Simulation summary

| compound | case | theory | remark | Gibbs adsorption energy within the harmonic approximation at 200 °C and 10 Pa [eV] | Gibbs adsorption energy within the harmonic approximation at 300 °C and 10 Pa [eV] | Gibbs adsorption energy within the harmonic approximation at 400 °C and 10 Pa [eV] |
|---|---|---|---|---|---|---|
| SiH₂Br₂ adsorbed on the (131) surface of C54-phase TiSi₂ with mixed Si/Ti termination (lattice parameters a < b < c) | - | r2SCAN+rVV10//rev-vdW-DF2 | the same calculation in rev-vdW-DF2 missed its lab check on binding energies; an adsorbate has partly split; some starts fell apart, so it may be short-lived | -0.68 | -0.42 | -0.17 |
| AlH2Cp adsorbed on Al-terminated RuAl(100) | - | optB88-vdW//rev-vdW-DF2 | the same calculation in rev-vdW-DF2 missed its lab check on binding energies | -1.08 | -0.80 | -0.52 |
| cyclic adsorbate cyclo[CH₂CH₂CH₂CH₂CH₂CH₂] on a Mo(321) slab | - | r2SCAN+rVV10//rev-vdW-DF2 | the same calculation in rev-vdW-DF2 missed its lab check on binding energies | 0.28 | 0.51 | 0.74 |
| HN(CH₃)₂ on the Al-terminated (110) surface of Al₃Ti | - | rev-vdW-DF2 | this method missed its lab check on binding energies | 0.15 | 0.40 | 0.64 |
| CH₂CCH₂/RhAl(110) with mixed Al/Rh termination | - | RPBE//rev-vdW-DF2 | the same calculation in rev-vdW-DF2 missed its lab check on binding energies | 0.68 | 0.95 | 1.22 |
| Ir(hfac)(CO)2 adsorbed on Ir(211) | hfac: hexafluoroacetylacetonate | r2SCAN+rVV10//rev-vdW-DF2 | the same calculation in rev-vdW-DF2 missed its lab check on binding energies; some starts fell apart, so it may be short-lived | -3.63 | -3.34 | -3.05 |
| C(CH₂)CHCHCHCH ring adsorbed on the silicon-terminated (210) face of HfSi (axes ordered b < c < a) | - | rev-vdW-DF2 | this method missed its lab check on binding energies | -1.05 | -0.76 | -0.47 |
| MoF₄/t-MoSi₂(112) (Si-terminated) | - | rev-vdW-DF2 | this method missed its lab check on binding energies; some starts fell apart, so it may be short-lived | -1.51 | -1.22 | -0.93 |
| single-atom I adsorbate on the Cu(111) facet | - | rev-vdW-DF2 | this method missed its lab check on binding energies | -1.87 | -1.67 | -1.47 |
| Al(N(CH₃)₂)2Cl* on Al₃Sc(111) with mixed Al/Sc termination | - | optB88-vdW//rev-vdW-DF2 | the same calculation in rev-vdW-DF2 missed its lab check on binding energies | -0.69 | -0.38 | -0.07 |
| SiH₃OCH(CH₂N(CH₃)₂)(CH₃) adsorbed on the Ni(111) surface | - | rev-vdW-DF2 | this method missed its lab check on binding energies | 0.42 | 0.68 | 0.93 |
| Ni(CH2CHCH2)Cp adsorbed on Ni-terminated δ-Ni2Si(100) (axes b < a < c) | - | RPBE//rev-vdW-DF2 | the same calculation in rev-vdW-DF2 missed its lab check on binding energies | 0.13 | 0.43 | 0.73 |